DFT results

Within r²SCAN, CsFeZnP2 (I-4m2) is found to have a volume of 23.4 Å³/atom.
KAgSe (P4/nmm) was studied in r²SCAN, where its density equals 4.81 g/cm³, its energy above competing phases equals 19 meV/atom and its cohesive energy equals 2.89 eV/atom. Measurements on it find a density of 4.84 g/cm³ (PbFCl type, X-ray density, X-ray diffraction).
Within HSE, K2Y4Cu4Se9 (C2/m) is found to have a calculated band gap of 1.54 eV.
Gd4Pd9Sn3 (Pm-3m) was studied in r²SCAN, where its density equals 10.48 g/cm³, its energy above competing phases equals 97 meV/atom, its cohesive energy equals 4.69 eV/atom and its states at Fermi level equals 0.58 per eV per atom.